Computed values

PBEsol on HSE06 geometries predicts that Cu on the Si site in 4H-silicon carbide (space group P63mc) (4H polytype, charge -2, spin 1/2, on the hexagonal site of Si, about Cs symmetry, nucleus: C with 3 Si at 1.82 to 1.85 Å and 1 Cu at 2.01 Å, 2.01 Å from the atom with the most spin, mean of 2 alike) has an isotropic ¹³C hyperfine coupling a of 30.4 MHz, an axial ¹³C hyperfine coupling b (A∥ = a + 2b) of 18.7 MHz and a net spin on the atom (in its Voronoi cell) of 0.194 electrons.
r²SCAN on HSE06 geometries gives an As-vacancy complex in diamond (carbon) (charge 0, spin 1/2, about C2h symmetry, nucleus: C with 3 C at 1.51 to 1.55 Å and 1 As at 1.99 Å, 2.74 Å from the atom with the most spin, mean of 2 alike) (remark: in a test radical the isotropic part was over 25% off the all-electron value) an isotropic ¹³C hyperfine coupling a of -15.8 MHz and an axial ¹³C hyperfine coupling b (A∥ = a + 2b) of -2.08 MHz.